mBEEF run on cubic tantalum phosphide (TaP) in Fm3̄m finished: density of states within about 0.2 eV of the Fermi level = 0.641 states/eV per atom, mean Fermi velocity = 7.687 10⁵ m/s, energy relative to the I41md structure = 579.1 meV/atom
vdW-DF2 run on rhombohedral Co1 Ge4 Ni2 in R3̄m (remark: doubtful: it includes the strain energy of another functional's geometry) finished: formation energy = 0.07 eV per atom
r2SCAN+SOC run on trigonal Ir2 Ni1 in P3̄m1 finished: density of states within about 0.2 eV of the Fermi level = 1.223 states/eV per atom
PBEsol run on tetragonal Br1 O4 Sc3 in P4/mmm finished: lowest optical phonon at the zone centre (negative if imaginary) = -58.51 cm⁻¹, mean electronic relative permittivity = 5.112, long-wavelength refractive index (mean over directions) = 2.261
PBEsol+DMFT run on orthorhombic Al1 Co1 Ru1 Ti1 in Pmmm finished: largest lasting moment of a d shell in the paramagnet = 0.074 μB, largest instantaneous moment of a d shell = 1.560 μB, mass enhancement of the quasiparticles = 1.242
r²SCAN run on hexagonal C2 Cd1 Zr3 in P6₃/mmc finished: density of states within about 0.4 eV of the Fermi level = 0.440 states/eV per atom
HSE06 run on monoclinic Au2 Ga1 S3 in Cc finished: density of states within about 0.4 eV of the Fermi level = 0.188 states/eV per atom
r²SCAN run on tetragonal O5 Ti4 in I4/m, +2% biaxial strain in the (001) plane finished: strain normal to the (001) plane = -0.918 %
PBEsol run on tetragonal Bi2 Ga1 In2 P1 in I4̄m2, on the lattice of In2GaPSb2 finished: shear modulus (Hill average) = 18.89 GPa, Young's modulus (Hill average) = 51.34 GPa, elastic constant C11 = 88.31 GPa, elastic constant C12 = 42.99 GPa, elastic constant C13 = 51.69 GPa, elastic constant C33 = 77.77 GPa
SevenNet-0 (machine-learned potential) run on trigonal Ag7 Ga2 in P3̄m1, +1% uniaxial strain along [0001] finished: energy relative to the unstrained cell = 0.319 meV/atom, uniaxial stress, positive in tension = 0.556 GPa
WC run on trigonal Cl6 Cu1 Ni1 Tl2 in P3̄m1 finished: magnetic moment = 0.10 μB per atom
HSE06 run on orthorhombic Cu1 Ir1 O4 in Cmmm finished: volume = 10.3 Å³ per atom
MEAM (force field) run on tetragonal Co8 Ti1 in I4/mmm finished: shear modulus (Hill average) = 55.49 GPa, Young's modulus (Hill average) = 152.0 GPa, elastic constant C11 = 318.6 GPa, elastic constant C12 = 101.6 GPa, elastic constant C13 = 160.9 GPa, elastic constant C33 = 261.5 GPa
HSE06 run on Ba2Au2Zn in C2/m finished: calculated band gap = 0.00 eV
MACE-MPA-0 (machine-learned potential) run on orthorhombic Al1 Ge1 O5 Y1 in Pbam finished: volume = 11.0 Å³ per atom
PBEsol run on tetragonal Co4 Fe1 Zn5 in P4/mmm (remark: doubtful: it relaxed to a cell whose proportions differ from the given one's by over 8%) finished: reflectance at 589 nm = 60.03 %, refractive index at 589 nm = 2.199, extinction coefficient at 589 nm = 3.432, refractive index at 193 nm = 1.357, extinction coefficient at 193 nm = 2.186